Computed values

With r²SCAN, we obtain for tetragonal Al1 In1 Ir2 Mg2 Ti2 (space group P-4m2, no. 115) a direction-averaged hole mass m_h (harmonic mean) of 0.663 m0 and a median energy of optical excitations of 2.672 eV.
Calculations on Ag2BaNb2O7 (space group I4/mmm) with LDA yield a direction-averaged hole mass m_h (harmonic mean) of 1.544 m0.